crystal & symmetry & method & result \\
\hline
CuRu2OI6 & C2/m & r2SCAN+rVV10 & mean atomic volume 31 Å3/atom \\
KFe2Sb2 & Cmmm, no. 65 & DFT (r2SCAN) & formation energy -0.1 eV per atom \\
Fe4Al2O9(0001) & P-3c1, no. 165 & DFT (r2SCAN) & ionisation energy 7.0 eV \\
BaSr3Ag4Bi4 & P2/m & r2SCAN+rVV10 & calculated band-gap energy 0.0 eV \\